Computed values

Compound  Space group  Case  Functional  Remark  Result  observed
Pb$_{2}$SSe  P-1, no. 2  P-1 order  PET-OMat-S (machine-learned potential)  -  ΔE$_{f}$ -0.55 eV atom⁻¹  -
CaFe$_{2}$O$_{4}$  Cmcm, no. 63  -  DFT (PBEsol)  -  mean atomic volume 10.2 Å3/atom  -
Bi$_{2}$Te$_{3}$  R-3m, no. 166  -  PBE+D3(BJ)  -  ΔE$_{f}$ -0.23 eV atom⁻¹  formation enthalpy -77.4 kJ/mol (298 K)
ScGa$_{2}$AlO$_{6}$  R3, no. 146  -  DFT (PBEsol)  -  static ε$_{r}$ 15.3  -
cubic BaZrO3  Pm-3m  +0.75% biaxial strain in the (001) plane  DFT-LDA  -  total energy per atom referenced to zero strain 1.761 meV per atom; mean in-plane normal stress in the tension-positive convention 2.821 GPa  -
Ge4NH4Cl  -  sheet  DFT (PBEsol)  -  ΔE$_{f}$ 0.21 eV atom⁻¹  -
LiEu$_{2}$Ge$_{2}$  P4/mbm, no. 127  -  PBE+U  -  ΔE$_{f}$ -0.49 eV atom⁻¹  -
Al$_{3}$Sn  I4/mmm, no. 139  -  PET-OMat-S (machine-learned potential)  without LO-TO splitting  highest Γ-point phonon frequency 222 cm-1  -
AgLaNCl  R3m, no. 160  -  SevenNet-l3i5 (machine-learned potential)  -  mean atomic volume 21.1 Å3/atom  -
GaBNP  P-6m2, no. 187  +2.4% uniaxial strain along [11-20]  r2SCAN meta-GGA  -  calculated energy band gap 0.45 eV  -
PdCoNi$_{2}$  F-43m, no. 216  -  revPBE  -  electronic density of states near the Fermi level (within about 0.2 eV) 1.211 states/eV per atom; average v$_{F}$ 2.391 10⁵ m/s; degree of spin polarisation around E$_{F}$ -75.69 %; largest atomic spin magnetic moment 2.050 Bohr magnetons  -
Cd3HgTe4  P3m1  -  Stillinger-Weber (force field)  -  mean atomic volume 33.9 Å3/atom  -